Computed values

1. HfO2 (polar orthorhombic, No. 29) doped with Al on 3.12% of cation sites and H on 1.56% of anion sites, unstressed, a single quasi-random Hf31AlO63H supercell, uniform P reversal in which polar and spacer layers trade places: DFT (PBEsol) (remark: not checked against measurements) end-point energy difference of the switching path (final minus initial) at fixed dopant arrangement 16.8 meV per formula unit, half of the polarisation reversal 2P_s along the c-axis 51.8 μC/cm2